First-principles data

In the lab, CuCl (F-43m) shows a cohesive energy of 142.7 kcal/mol. In the lab, CuCl (zincblende, F-43m) shows a density of 4.136 g/cm³. Within r2SCAN meta-GGA, rock-salt CuCl is found to have an energy above hull (E_hull) of 194 meV per atom, a cohesive energy of 3.01 eV/atom and a crystallographic density Dx of 5.01 g/cm^3.

Within r2SCAN shifted to the HSE06 gap, YBe3P3 (R-3) is found to have a computed blueshift of the absorption onset from the bandgap of 0.91 eV, an E_onset (direct absorption, α = 10/μm) of 2.25 eV, a direct-transition absorption coefficient α(589 nm) of 6.5 per μm and an ideal solar cell efficiency for a 0.5 μm thick absorber with direct absorption only of 11.2 %.

monoclinic MnGaAm2O6 (P2_1/c) was studied in r2SCAN+U, where its magnitude of ms(Mn) with SOC equals 3.29 μ_B, its magnitude of ms(Am) with SOC equals 5.24 μ_B and its net spin moment with SOC equals 7.69 μB per formula unit.

tetragonal La3Y4 (I4/mmm) was studied in r2SCAN meta-GGA, where its mean Bader effective charge QB of La equals -0.02 e and its mean Bader effective charge QB of Y equals 0.10 e.

Within r2SCAN meta-GGA, monoclinic PdAuGe2 (P2_1/m) is found to have an enthalpy of formation of -0.09 eV/atom.

Within r2SCAN meta-GGA, orthorhombic Sr2ZnUS5 (Cmc2_1) is found to have a conduction-band effective mass of 11.00 m₀.

Within r2SCAN meta-GGA, orthorhombic Ac2CoSi3 (Fmmm) is found to have a NN Co–Si separation of 2.31 Å, a NN Ac–Co separation of 3.29 Å and a NN Ac–Si separation of 3.31 Å.

orthorhombic Sc2RhCuIn4 (Amm2) was studied in r2SCAN meta-GGA, where its reflectance dip wavelength equals 570 nm and its reflectivity at the bottom of the spectral dip equals 46 %.

Within r2SCAN meta-GGA, orthorhombic Fe3Rh3Pd2 (Immm) (remark: elastically unstable) is found to have a crystallographic density Dx of 10.3 g/cm^3.

Within r2SCAN meta-GGA, hexagonal Mg5Pt (P-62m) is found to have an intraband plasma frequency of 6.46 eV, an rms electron group velocity at EF of 9.09 ×10⁵ m/s, a ρ0λ product of 11.1 ×10⁻¹⁶ Ω m², a plasma frequency along the direction where it is lowest of 6.33 eV, a largest principal plasma frequency of 6.73 eV and a figure of merit ρλ along the optimal transport axis of 10.3 ×10⁻¹⁶ Ω m².

Within r2SCAN + spin-orbit coupling, tetragonal Ti5VGa2 (P-4m2) is found to have a magneto-crystalline anisotropy energy density K_MCA of -0.061 MJ/m³ and a magnetocrystalline energy of -0.048 meV per magnetic atom.

Within r2SCAN meta-GGA, rhombohedral NiGaGe (R-3m) is found to have an elastic stiffness C11 of 188 GPa, an elastic stiffness C12 of 90.5 GPa, an elastic stiffness C13 of 82.5 GPa, an elastic stiffness C33 of 189 GPa, an elastic stiffness C44 of 30.5 GPa and an elastic stiffness C14 of -4.2 GPa.